Calculated properties

compound, symmetry, functional, remark, average electron effective mass [m₀]
MgCd2SSe2, "Immm, no. 71", OFR2, doubtful, 0.23
Cd4ZnSe5, "R3m, no. 160", DFT-LDA, doubtful: the gap is so narrow that the bands may be inverted, 0.03
Nb4Co4Si3Ge, "P-43m, no. 215", GGA-PBEsol, -, 0.22
Hg2Al3GaSe4Te4, "C2, no. 5", r2SCAN meta-GGA, -, 0.17
Cs4RbCuSb2, "R-3m, no. 166", DFT-LDA, -, 0.17
CuAlSeTe, "Cc, no. 9", r2SCAN meta-GGA, -, 0.14
Ga2Al3P3Sb2, "Imm2, no. 44", r2SCAN meta-GGA, doubtful, 0.38
Sr2Bi2O2Te3, C2/m, r2SCAN+D4, doubtful, 0.34